HSE06 run on ZrTa3Ga2 [Fmm2], Hf substitutional on Ta (Hf_Ta) (next to 4 Ga, 8 Ta and 3 Zr), 1 in 18 finished: density of states within about 0.4 eV of the Fermi level = 0.364 states/eV per atom
MS-PBEl run on Ti6TaSiC4 [P-6m2], neutral C vacancy (site 1 of 2), 48-atom cell finished: density of states within about 0.4 eV of the Fermi level = 0.487 states/eV per atom
LDA run on Y8GaP3Se4 [R-3m] finished: density of states within about 0.4 eV of the Fermi level = 0.304 states/eV per atom
HSE03 run on ordered NiTe0.5Se1.5, neutral vacancy on the Te sublattice (V_Te) in a sheet, 36-atom cell finished: density of states within about 0.4 eV of the Fermi level = 0.251 states/eV per atom
PBEsol run on KRbPt2F12 [R-3m] finished: density of states within about 0.4 eV of the Fermi level = 0.937 states/eV per atom, energy of mixing from RbPtF6 and KPtF6 in the R-3m structure = 0.528 meV/atom
HSE03 run on NiAu3 [P4/mmm], neutral C interstitial, 32-atom cell (remark: doubtful: the average over energy may be far from the value at the Fermi level itself, and can even change the other way) finished: density of states within about 0.4 eV of the Fermi level = 0.361 states/eV per atom
LDA run on Sc2CS [R-3m], neutral Sc vacancy, 28-atom cell finished: density of states within about 0.4 eV of the Fermi level = 0.409 states/eV per atom
PBEsol run on Ag5Ge2O6 [P-31m], neutral vacancy on the Ag sublattice (V_Ag) (10-fold site), 39-atom cell finished: density of states within about 0.4 eV of the Fermi level = 0.126 states/eV per atom
r2SCAN run on Ti3CoPd2 [P4/mmm] (remark: doubtful: it relaxed to a cell whose proportions differ from the given one's by over 8%) finished: density of states within about 0.4 eV of the Fermi level = 0.893 states/eV per atom, spin polarisation near the Fermi level = 26.51 %, largest spin moment on one atom = 1.461 μB
HSE06 run on ScCoC2 [P4/nmm] finished: density of states within about 0.4 eV of the Fermi level = 0.121 states/eV per atom
PBEsol run on hcp Mg, neutral single vacancy (V_Mg), 36-atom cell finished: density of states within about 0.4 eV of the Fermi level = 0.409 states/eV per atom
optB88-vdW run on Hf3C2Sb [P6_3/mmc] finished: density of states within about 0.4 eV of the Fermi level = 0.341 states/eV per atom
r2SCAN+SOC run on V6RhPt [Pm-3], Pd substitutional on Rh (Pd_Rh), 1 in 4 finished: density of states within about 0.4 eV of the Fermi level = 1.079 states/eV per atom
BEEF-vdW run on Zr2Rh2In [P4/mbm], neutral In-on-Rh antisite, 30-atom cell finished: density of states within about 0.4 eV of the Fermi level = 0.628 states/eV per atom
OFR2 run on Sr2Rh3Pt [R-3m] finished: density of states within about 0.4 eV of the Fermi level = 0.928 states/eV per atom
r2SCAN run on AgNi5Se8 [I-4m2], neutral Ag-on-Ni antisite defect (Ag_Ni) (6-fold site), 28-atom cell finished: density of states within about 0.4 eV of the Fermi level = 0.640 states/eV per atom
LAK run on Sr2PtAuN [P4/mmm] finished: density of states within about 0.4 eV of the Fermi level = 0.426 states/eV per atom
vdW-DF-cx run on TiMo3Se3Te5 [P1] finished: density of states within about 0.4 eV of the Fermi level = 0.464 states/eV per atom
PBEsol run on Cu3Ag4AuAl [Cm] finished: density of states within about 0.4 eV of the Fermi level = 0.301 states/eV per atom, energy of mixing from Ag4Au4Al and Cu4Ag4Al in the Cm structure = -5.444 meV/atom
LDA run on NbW3C4 [Fmm2] finished: density of states within about 0.4 eV of the Fermi level = 0.385 states/eV per atom
PBEsol run on Mg3Y4Sn [R-3m], Pb substitutional on Mg (Pb_Mg) (next to 3 Mg, 3 Sn and 8 Y), 1 in 12 finished: density of states within about 0.4 eV of the Fermi level = 0.767 states/eV per atom
LDA run on AgZn2Ga [P4/mmm], Cu substitutional on Zn (Cu_Zn), 1 in 16 (remark: doubtful: the k-mesh, or the interpolation on it, may be too coarse) finished: density of states within about 0.4 eV of the Fermi level = 0.257 states/eV per atom
HSE06 run on Rh4Pt [I4/m] finished: density of states within about 0.4 eV of the Fermi level = 1.006 states/eV per atom
BLYP run on CaPd2GeSi [I4mm], Sn substitutional on Si (Sn_Si), 1 in 5 finished: density of states within about 0.4 eV of the Fermi level = 0.506 states/eV per atom
SG4 run on SrAgCu2Sb2 [P-3m1], K substitutional on Sr (K_Sr), 1 in 4 finished: density of states within about 0.4 eV of the Fermi level = 0.389 states/eV per atom
r2SCAN run on Y8PtP3Te4 [R-3m], Cl substitutional on Te (Cl_Te) (site 1 of 2), 25% Cl finished: density of states within about 0.4 eV of the Fermi level = 0.538 states/eV per atom
HSE06 run on YSc2Pd4In [R-3m] finished: density of states within about 0.4 eV of the Fermi level = 0.465 states/eV per atom
r2SCAN+rVV10 run on TaRh7 [Fm-3m] finished: density of states within about 0.4 eV of the Fermi level = 0.997 states/eV per atom
LDA (VWN) run on SrCaRu4Ga10 [C2/m] finished: density of states within about 0.4 eV of the Fermi level = 0.504 states/eV per atom
r2SCAN run on Ba2AuAg3Sn4 [C222], Cs substitutional on Ba (Cs_Ba), 1 in 6 finished: density of states within about 0.4 eV of the Fermi level = 0.469 states/eV per atom
LDA run on A15 Nb3Si [Pm-3n] finished: density of states within about 0.4 eV of the Fermi level = 1.056 states/eV per atom
rSCAN run on TiNbWAl9 [Cm], neutral Al vacancy (next to 8 Al, 3 Nb and 1 Ti), 36-atom cell finished: density of states within about 0.4 eV of the Fermi level = 0.322 states/eV per atom